- crystalline ScWC2/amorphous ZrO2, with 2 O/nm² at the interface: r²SCAN (remark: a learned potential made the glass) work function of the parted electrode 4.728 eV, unrelaxed work of separation 3.847 J/m²
- film of monoclinic As2Te3(201) on tetragonal CuGaTe2(110): r2SCAN+rVV10 work of separation 0.25 J/m², shortest distance across 2.75 Å, interface dipole -0.45 eV
- monolayer h-BN/W(111) interface: r2SCAN+rVV10 unrelaxed work of separation 0.453 J/m², spacing 3.086 Å, work function of the contact 4.308 eV, change of vacuum level on adding the sheet -1.086 eV
- trigonal SiO2(10-10) with a hexagonal La10Si8O3(10-10) overlayer: r2SCAN+rVV10 with HSE06 band edges (remark: this method failed a lab check: a barrier's change between two metals on one substrate) electron barrier 3.00 eV, hole barrier 4.87 eV
- tetragonal AlInP2(112) [zincblende (110)]/tetragonal AgInS2(110) heterointerface, lattice match 2: r2SCAN+rVV10 (remark: not checked against measurements) valence offset (film less substrate) 0.07 eV, conduction offset (film less substrate) 1.08 eV
- film of trigonal PtSe2(0001) on layered LiNbO2(0001): r2SCAN+rVV10 shortest distance across 2.56 Å, interface dipole 3.35 eV
- film of Ir(111) on LaOCl(001): r2SCAN+rVV10 spacing 2.47 Å
- film of tetragonal InGaSb2(100) [zincblende (110)] on chalcopyrite AgInTe2(110): r2SCAN+rVV10 work of separation 0.96 J/m², shortest distance across 2.67 Å, interface dipole -0.13 eV